Simulation summary

When ZnBe4Te5 (C2, monoclinic) is calculated with r2SCAN+rVV10, the ΔEf is -0.47 eV atom⁻¹.
We ran DFT-r2SCAN on FeBeSi (I4mm, tetragonal) and found that its B0 is 217 GPa.
We ran r2SCAN+U on LaCo2AlO5 (P1, triclinic) and found that its average volume per atom is 10.8 Å³/atom.
When TiV5Ga2 (P-4m2, tetragonal) is calculated with DFT-PBEsol, the shear modulus G is 32 GPa and the E-modulus is 90 GPa.
When Ra2Ba4Au3Sb3 (P-3m1, trigonal) is calculated with r2SCAN+rVV10, the shear modulus G is 19 GPa and the E-modulus is 48 GPa.
When the KNa2Sb (101) surface (Pmmn, orthorhombic) is calculated with DFT-r2SCAN, the ionization potential (IP) is 2.57 eV.
When NaVSO3F4 (P2_1/m, monoclinic) is calculated with r2SCAN+U (remark: the magnetic order is undecided), the net spin moment is 0.20 Bohr magnetons per atom.
We ran DFT-PBEsol on LaYFe2Rh2GeSi3 (P4mm, tetragonal) and found that its average volume per atom is 16.1 Å³/atom.